Relaxed structures from a DFT study of the Sb vacancy at the Al core of the 30° Shockley partial in AlSb (F-43m)

They can include metastable forms and reference structures, such as a clean host or a free molecule. Learned potentials proposed many of the starting structures, and made any amorphous part.

The defect in the dipole's cell (Al288Sb287, charge -2, net moment 1 μB), relaxed in r2SCAN:
575
Lattice="23.3494 -21.4254 1.0394 22.1577 21.4254 -0.9375 0 0 17.4789" pbc="T T T"
Sb 13.609 10.268 -0.427
Al 16.137 11.197 -0.318
Al 31.304 11.152 -0.315
Sb 16.145 13.899 -0.339
Sb 18.733 6.685 -0.225
Sb 26.321 6.671 -0.169
Al 21.264 7.567 -0.18
Al 28.837 7.563 -0.215
Sb 21.233 10.242 -0.206
Sb 28.799 10.235 -0.231
Al 23.759 11.13 -0.19
Sb 23.759 13.807 -0.162
Al 18.696 14.747 -0.211
Al 26.279 14.702 -0.182
Sb 23.885 3.107 -0.086
Al 18.799 4.009 -0.143
Al 26.4 3.997 -0.101
Sb 18.749 17.428 -0.146
Sb 26.31 17.377 -0.106
Al 21.29 18.306 -0.079
Al 16.531 0.444 0.045
Al 24.032 0.435 0.046
Sb 14.057 -0.465 0.098
Al 29.316 -3.11 0.236
Al 14.115 -3.142 0.288
Sb 34.478 -3.904 0.398
Al 11.686 -6.814 0.51
Al 34.451 -6.601 0.5
Sb 11.677 -4.184 0.511
Sb 9.143 -7.618 0.651
Al 6.663 -3.127 0.78
Al 37.024 -2.991 0.8
Sb 6.733 -0.439 0.962
Al 4.262 0.467 1.03
Sb 44.737 -0.432 1.106
Al 42.19 0.467 1.099
Sb 37.134 -0.34 1.294
Sb 4.595 3.132 1.319
Al 7.168 3.997 1.396
Sb 7.232 6.683 1.491
Al 37.559 4.11 1.657
Sb 37.611 6.767 1.691
Al 9.785 7.544 1.686
Al 12.341 11.177 1.739
Sb 12.426 3.062 1.819
Al 32.597 7.624 1.835
Sb 32.574 10.285 1.85
Sb 35.062 3.26 1.864
Al 14.953 3.998 1.941
Sb 14.906 6.682 1.85
Al 17.438 7.587 1.932
Sb 17.416 10.273 1.881
Al 30.18 3.996 2.031
Sb 22.536 6.67 2.013
Sb 30.106 6.676 1.96
Al 25.058 7.557 2.016
Sb 25.019 10.231 1.993
Al 19.954 11.15 1.962
Al 27.538 11.12 1.962
Sb 19.96 13.83 1.977
Sb 27.525 13.791 1.988
Al 22.493 14.714 2.02
Sb 20.087 3.113 2.063
Sb 27.672 3.105 2.088
Al 22.611 3.996 2.087
Sb 22.538 17.392 2.099
Al 25.067 18.29 2.096
Sb 10.359 -0.649 2.166
Sb 25.343 -0.455 2.225
Sb 32.729 -0.458 2.187
Al 20.254 0.444 2.24
Al 27.864 0.433 2.194
Sb 17.742 -0.446 2.279
Al 12.746 0.419 2.254
Sb 20.356 -18.298 2.395
Al 22.883 -17.403 2.353
Sb 22.977 -14.722 2.443
Al 23.001 -6.684 2.443
Sb 22.948 -4.01 2.369
Al 17.877 -3.119 2.398
Al 25.475 -3.128 2.373
Al 17.969 -13.8 2.516
Al 25.506 -13.83 2.451
Sb 25.544 -11.15 2.48
Sb 17.98 -11.128 2.54
Al 28.078 -10.265 2.524
Al 20.497 -10.244 2.485
Sb 20.48 -7.57 2.463
Sb 28.077 -7.586 2.493
Al 15.423 -6.692 2.55
Sb 15.372 -4.018 2.484
Sb 30.578 -4.015 2.473
Al 33.106 -3.082 2.521
Al 30.611 -6.69 2.568
Sb 33.164 -11.182 2.674
Al 12.941 -10.275 2.691
Sb 12.924 -7.614 2.712
Sb 35.715 -7.552 2.714
Al 10.393 -3.23 2.666
Al 35.048 0.706 2.653
Al 7.88 -6.746 2.854
Al 38.259 -6.668 2.914
Sb 7.887 -4.086 2.921
Sb 38.308 -3.987 2.966
Al 40.868 -3.124 3.113
Al 8.148 0.436 3.123
Sb 3.015 -0.449 3.203
Al 0.505 0.457 3.24
Sb 41.102 -0.456 3.351
Al 38.609 0.422 3.448
Sb 8.469 3.084 3.583
Sb 38.782 3.113 3.785
Al 11.054 3.902 3.93
Sb 11.064 6.61 3.905
Al 36.369 7.62 3.9
Sb 13.607 10.244 3.948
Sb 33.833 6.82 4.033
Al 13.6 7.548 4.012
Al 33.874 4.179 4.059
Sb 18.723 6.68 4.132
Sb 21.227 10.242 4.15
Sb 28.805 10.235 4.138
Al 16.146 11.139 4.067
Al 31.32 11.133 4.062
Sb 16.167 13.821 4.07
Sb 16.257 3.108 4.167
Sb 31.434 3.104 4.216
Al 18.791 4.002 4.223
Sb 26.333 6.667 4.201
Al 21.255 7.565 4.183
Al 28.849 7.562 4.152
Al 23.754 11.132 4.174
Sb 23.756 13.811 4.197
Al 18.706 14.705 4.176
Al 26.28 14.704 4.182
Sb 23.895 3.106 4.283
Al 26.41 3.991 4.27
Sb 18.757 17.38 4.261
Sb 26.321 17.383 4.258
Al 21.293 18.283 4.307
Sb 29.039 -0.464 4.446
Sb 21.569 -0.449 4.417
Al 16.426 0.44 4.442
Al 24.084 0.436 4.411
Al 31.536 0.41 4.403
Sb 24.131 -18.295 4.534
Al 26.675 -17.397 4.547
Al 21.676 -3.122 4.547
Sb 13.903 -0.468 4.538
Al 19.124 -17.399 4.607
Sb 26.767 -14.718 4.639
Al 21.724 -13.827 4.639
Sb 24.264 -7.581 4.639
Sb 19.162 -4.014 4.578
Sb 26.742 -4.025 4.585
Al 29.27 -3.129 4.626
Sb 19.207 -14.718 4.685
Al 29.31 -13.834 4.705
Sb 21.75 -11.147 4.668
Sb 29.354 -11.149 4.723
Al 16.725 -10.251 4.739
Al 24.274 -10.258 4.662
Sb 16.704 -7.58 4.718
Al 19.217 -6.687 4.652
Al 26.793 -6.7 4.664
Al 14.098 -3.138 4.67
Sb 14.217 -11.151 4.848
Al 31.896 -10.259 4.836
Sb 31.916 -7.564 4.777
Sb 34.482 -3.912 4.765
Al 11.643 -6.711 4.898
Al 34.451 -6.616 4.868
Sb 11.601 -4.029 4.902
Sb 9.139 -7.624 5.024
Al 6.689 -3.151 5.141
Al 37.068 -3.091 5.178
Sb 6.853 -0.465 5.298
Al 35.116 0.713 5.264
Al 4.335 0.454 5.391
Sb 44.792 -0.461 5.536
Al 42.298 0.451 5.595
Sb 37.437 -0.476 5.688
Sb 4.596 3.125 5.687
Al 7.164 3.998 5.753
Sb 7.228 6.681 5.857
Al 37.61 4.063 6.015
Sb 37.633 6.728 6.057
Al 9.781 7.538 6.053
Al 12.337 11.164 6.109
Sb 12.388 3.04 6.203
Sb 35.119 3.223 6.186
Sb 14.893 6.656 6.226
Sb 32.578 10.27 6.243
Al 14.937 3.97 6.317
Sb 30.104 6.677 6.339
Al 17.436 7.548 6.305
Al 32.603 7.607 6.26
Sb 17.427 10.224 6.258
Al 19.96 11.121 6.334
Al 27.533 11.113 6.328
Sb 20.092 3.118 6.428
Al 30.175 4 6.389
Sb 22.533 6.674 6.378
Al 25.057 7.556 6.379
Sb 25.012 10.23 6.358
Sb 19.978 13.796 6.354
Sb 27.513 13.784 6.358
Al 22.503 14.699 6.393
Sb 32.986 -0.395 6.544
Sb 27.67 3.102 6.47
Al 22.616 3.999 6.454
Sb 22.557 17.376 6.471
Al 25.075 18.287 6.462
Sb 17.79 -0.455 6.592
Sb 25.326 -0.459 6.637
Al 20.29 0.448 6.581
Al 27.839 0.431 6.643
Al 22.881 -17.399 6.738
Sb 22.943 -4.014 6.749
Sb 20.358 -18.299 6.783
Sb 22.975 -14.72 6.818
Al 25.502 -13.824 6.825
Sb 20.478 -7.576 6.84
Al 22.998 -6.689 6.821
Sb 15.391 -4.04 6.834
Sb 30.595 -3.997 6.837
Al 17.892 -3.128 6.756
Al 25.467 -3.131 6.757
Al 12.649 0.413 6.763
Al 17.98 -13.812 6.893
Sb 17.982 -11.139 6.916
Sb 25.542 -11.144 6.851
Al 20.498 -10.251 6.861
Al 28.077 -10.259 6.898
Sb 28.082 -7.578 6.864
Al 15.435 -6.713 6.91
Al 30.618 -6.679 6.936
Al 33.129 -3.057 6.886
Sb 33.159 -11.19 7.045
Al 12.95 -10.31 7.046
Sb 12.939 -7.65 7.026
Sb 35.705 -7.567 7.087
Al 7.87 -6.763 7.226
Al 10.374 -3.279 7.182
Al 38.258 -6.718 7.298
Sb 7.859 -4.103 7.313
Sb 38.304 -4.046 7.364
Al 40.857 -3.152 7.505
Sb 3.038 -0.451 7.558
Al 0.534 0.452 7.641
Al 7.965 0.473 7.573
Sb 10.351 -0.661 7.785
Sb 41.061 -0.481 7.78
Al 38.577 0.447 7.952
Sb 8.441 3.105 7.959
Sb 38.767 3.121 8.208
Al 11.043 3.914 8.313
Sb 11.054 6.617 8.278
Al 36.391 7.564 8.284
Sb 13.606 10.24 8.319
Al 33.914 3.998 8.441
Sb 33.879 6.682 8.409
Al 13.596 7.547 8.383
Al 16.157 11.105 8.434
Al 31.302 11.138 8.429
Sb 16.193 13.774 8.431
Sb 16.278 3.111 8.534
Sb 18.729 6.685 8.514
Al 28.836 7.555 8.525
Sb 21.227 10.24 8.532
Sb 28.794 10.228 8.506
Al 23.754 11.126 8.547
Al 18.722 14.683 8.543
Sb 31.421 3.125 8.59
Al 18.804 4.011 8.593
Al 26.405 3.994 8.644
Sb 26.319 6.668 8.571
Al 21.261 7.565 8.556
Sb 23.751 13.801 8.577
Al 26.271 14.693 8.556
Sb 18.801 17.353 8.616
Sb 26.291 17.368 8.636
Sb 23.889 3.106 8.656
Al 21.319 18.279 8.676
Sb 14.11 -0.488 8.842
Sb 21.536 -0.45 8.801
Sb 29.208 -0.445 8.814
Al 24.052 0.434 8.804
Al 16.573 0.452 8.774
Al 31.747 0.475 8.762
Sb 24.127 -18.298 8.917
Al 26.671 -17.399 8.919
Al 21.666 -3.123 8.922
Al 19.122 -17.421 9.008
Sb 26.762 -14.72 9.008
Al 21.72 -13.832 9.017
Sb 21.754 -11.151 9.042
Al 24.277 -10.256 9.037
Sb 24.275 -7.577 9.012
Al 19.207 -6.693 9.025
Al 26.805 -6.687 9.037
Sb 19.152 -4.017 8.953
Sb 26.766 -4.01 8.958
Al 14.143 -3.169 9.028
Al 29.302 -3.118 9.002
Sb 19.206 -14.734 9.067
Al 29.307 -13.844 9.077
Sb 29.347 -11.159 9.095
Al 16.716 -10.268 9.114
Sb 16.694 -7.593 9.094
Sb 31.899 -7.578 9.147
Sb 34.435 -3.946 9.141
Sb 14.209 -11.182 9.225
Al 31.887 -10.269 9.206
Al 11.688 -6.86 9.243
Al 34.428 -6.637 9.239
Sb 11.708 -4.231 9.243
Sb 9.138 -7.631 9.389
Al 37.012 -3.156 9.543
Al 6.64 -3.15 9.517
Sb 6.673 -0.458 9.7
Al 4.213 0.477 9.794
Sb 44.776 -0.462 9.928
Sb 37.173 -0.53 10.003
Al 42.244 0.411 10.026
Sb 4.586 3.136 10.065
Al 7.162 3.999 10.144
Sb 7.225 6.683 10.236
Al 9.779 7.543 10.431
Al 37.629 3.972 10.522
Sb 37.642 6.663 10.454
Al 12.335 11.166 10.48
Sb 12.435 3.072 10.553
Sb 14.909 6.68 10.594
Al 32.605 7.605 10.581
Sb 32.577 10.27 10.588
Sb 10.422 -0.667 10.748
Sb 35.119 3.168 10.657
Al 14.966 4.001 10.682
Sb 30.106 6.677 10.704
Al 17.445 7.572 10.686
Sb 25.015 10.233 10.731
Sb 17.425 10.25 10.653
Al 19.96 11.133 10.715
Al 27.535 11.12 10.698
Sb 19.971 13.808 10.746
Sb 27.523 13.791 10.725
Sb 20.087 3.118 10.802
Sb 27.676 3.103 10.835
Al 22.611 4.001 10.825
Al 30.181 4 10.788
Sb 22.532 6.675 10.752
Al 25.054 7.56 10.753
Al 22.499 14.699 10.772
Al 25.067 18.281 10.849
Sb 22.546 17.373 10.86
Sb 25.372 -0.451 10.988
Sb 17.763 -0.449 11.008
Sb 32.957 -0.398 11.043
Al 12.817 0.44 10.965
Al 20.266 0.448 10.974
Al 27.905 0.433 10.984
Al 22.862 -17.414 11.124
Sb 22.951 -4.011 11.116
Al 17.89 -3.123 11.134
Al 25.477 -3.125 11.126
Sb 20.337 -18.332 11.186
Sb 22.969 -14.732 11.195
Al 25.498 -13.831 11.199
Sb 25.543 -11.15 11.224
Al 20.494 -10.256 11.232
Sb 20.481 -7.579 11.209
Sb 28.087 -7.575 11.237
Al 23.001 -6.687 11.189
Sb 15.39 -4.033 11.224
Sb 30.606 -3.992 11.219
Al 17.972 -13.83 11.276
Sb 17.981 -11.153 11.287
Al 28.078 -10.256 11.27
Al 15.43 -6.707 11.284
Al 30.623 -6.671 11.313
Al 33.146 -3.059 11.301
Sb 33.158 -11.186 11.416
Al 12.944 -10.293 11.418
Sb 12.933 -7.635 11.442
Al 10.404 -3.28 11.363
Sb 35.71 -7.569 11.45
Al 38.275 -6.768 11.644
Al 7.879 -6.75 11.589
Al 35.367 0.664 11.634
Sb 7.885 -4.086 11.652
Sb 38.363 -4.127 11.654
Al 40.892 -3.172 11.839
Al 8.147 0.443 11.777
Sb 3.012 -0.46 11.975
Al 0.511 0.447 12.041
Sb 40.888 -0.506 12.164
Sb 8.494 3.077 12.311
Al 38.141 -0.281 12.542
Al 41.175 3.917 12.46
Sb 11.07 6.618 12.643
Al 36.378 7.623 12.616
Sb 38.717 2.804 12.659
Al 11.076 3.912 12.676
Sb 13.609 10.252 12.691
Al 33.892 4.153 12.8
Sb 33.85 6.799 12.771
Al 13.606 7.556 12.756
Al 31.317 11.143 12.789
Al 16.146 11.15 12.829
Sb 16.165 13.834 12.84
Sb 16.265 3.115 12.908
Sb 18.728 6.682 12.888
Sb 26.328 6.674 12.937
Al 21.259 7.566 12.93
Al 28.842 7.571 12.888
Sb 21.232 10.241 12.904
Sb 28.803 10.243 12.874
Al 23.758 11.131 12.92
Sb 23.764 13.807 12.948
Al 18.705 14.714 12.932
Al 26.287 14.702 12.927
Sb 23.889 3.11 13.021
Sb 31.443 3.119 12.969
Al 18.797 4.006 12.967
Al 26.403 3.998 13.007
Sb 18.746 17.385 13.026
Sb 26.334 17.38 13.001
Al 24.069 0.439 13.147
Al 21.28 18.28 13.054
Sb 13.937 -0.467 13.239
Sb 21.558 -0.448 13.158
Sb 29.161 -0.441 13.217
Al 16.447 0.448 13.158
Al 31.697 0.44 13.224
Sb 24.137 -18.299 13.289
Al 26.678 -17.391 13.298
Sb 19.161 -4.012 13.322
Sb 26.765 -4.011 13.33
Al 21.673 -3.12 13.289
Sb 19.177 -14.793 13.439
Sb 26.772 -14.71 13.383
Al 21.693 -13.859 13.387
Sb 21.741 -11.169 13.412
Al 24.267 -10.264 13.405
Sb 24.27 -7.582 13.382
Al 19.215 -6.685 13.391
Al 26.802 -6.689 13.408
Al 14.106 -3.139 13.395
Al 29.302 -3.114 13.376
Al 29.316 -13.82 13.45
Sb 29.37 -11.13 13.464
Al 16.724 -10.248 13.475
Sb 16.703 -7.578 13.46
Sb 31.96 -7.517 13.511
Sb 34.625 -3.801 13.477
Sb 14.215 -11.147 13.577
Al 31.914 -10.223 13.574
Al 11.645 -6.707 13.61
Al 34.502 -6.527 13.592
Sb 11.609 -4.026 13.612
Al 37.249 -2.694 13.629
Sb 9.139 -7.614 13.758
Al 6.701 -3.147 13.884
Sb 6.909 -0.462 13.997
Al 4.386 0.451 14.11
Sb 44.715 -0.462 14.294
Al 42.177 0.412 14.352
Al 35.906 0.662 14.438
Sb 4.62 3.125 14.422
Al 7.188 3.992 14.495
Sb 7.245 6.682 14.59
Al 37.61 4.152 14.723
Sb 37.633 6.801 14.785
Al 9.794 7.554 14.793
Al 12.347 11.204 14.843
Sb 12.411 3.059 14.934
Sb 35.144 3.235 14.926
Sb 14.904 6.672 14.968
Al 32.594 7.631 14.973
Sb 17.427 10.251 15.018
Sb 32.573 10.291 14.969
Al 14.948 3.988 15.06
Al 30.165 4.017 15.127
Sb 22.536 6.674 15.121
Sb 30.098 6.692 15.072
Al 17.44 7.57 15.057
Al 25.058 7.559 15.12
Sb 25.018 10.233 15.101
Al 19.962 11.135 15.084
Al 27.538 11.119 15.07
Sb 19.976 13.811 15.108
Sb 27.524 13.79 15.1
Al 22.504 14.707 15.138
Sb 20.09 3.118 15.172
Sb 27.662 3.109 15.2
Al 22.612 4 15.194
Sb 22.556 17.382 15.215
Al 25.082 18.289 15.203
Sb 17.765 -0.448 15.336
Sb 33.286 -0.321 15.31
Al 20.269 0.447 15.319
Al 27.823 0.435 15.346
Sb 25.314 -0.456 15.358
Al 12.649 0.419 15.423
Sb 20.356 -18.331 15.533
Al 22.871 -17.401 15.48
Sb 22.945 -4.009 15.488
Al 17.88 -3.12 15.493
Al 25.469 -3.127 15.493
Sb 22.973 -14.721 15.56
Al 17.983 -13.785 15.62
Al 25.502 -13.818 15.566
Sb 25.552 -11.137 15.59
Al 20.501 -10.238 15.598
Al 28.088 -10.242 15.636
Sb 20.48 -7.565 15.58
Sb 28.109 -7.557 15.601
Al 15.427 -6.697 15.644
Al 23 -6.683 15.559
Sb 15.377 -4.024 15.577
Sb 30.668 -3.958 15.568
Al 33.22 -2.991 15.598
Sb 17.987 -11.116 15.653
Al 30.651 -6.646 15.669
Sb 33.172 -11.168 15.781
Al 12.941 -10.278 15.766
Sb 12.926 -7.617 15.759
Sb 35.714 -7.516 15.815
Al 10.387 -3.23 15.883
Al 7.878 -6.746 15.966
Al 38.221 -6.534 15.985
Sb 38.236 -3.805 15.987
Sb 7.879 -4.087 16.052
Al 40.8 -3.035 16.218
Sb 10.415 -0.638 16.344
Sb 3.071 -0.45 16.272
Al 0.559 0.45 16.339
Al 8.042 0.458 16.284
Sb 40.668 -0.349 16.432
Al 37.977 0.638 16.353
Sb 8.46 3.099 16.697
Sb 38.731 3.193 16.919
Al 11.056 3.913 17.05
Sb 11.066 6.622 17.013
Al 36.365 7.635 16.994
Al 33.89 4.063 17.126
Sb 33.86 6.736 17.125
Al 13.602 7.567 17.12
Sb 16.275 3.11 17.277
Sb 31.416 3.126 17.306
Al 31.715 0.46 17.371
Sb 21.516 -0.449 17.536
Sb 29.174 -0.44 17.496
Sb 24.151 -18.299 17.638
Al 19.1 -17.398 17.718
Al 26.691 -17.397 17.65
Sb 26.775 -14.717 17.741
Sb 24.28 -7.572 17.746
Sb 19.142 -4.006 17.691
Sb 26.777 -4.007 17.687
Al 21.658 -3.121 17.658
Sb 19.2 -14.714 17.793
Al 21.717 -13.822 17.751
Al 29.32 -13.839 17.809
Sb 29.36 -11.151 17.828
Sb 21.757 -11.141 17.777
Al 24.281 -10.25 17.772
Al 16.712 -10.243 17.847
Sb 16.686 -7.571 17.832
Al 19.202 -6.681 17.762
Al 26.811 -6.684 17.769
Al 31.9 -10.251 17.942
Sb 31.92 -7.556 17.886
Sb 14.195 -11.123 17.954
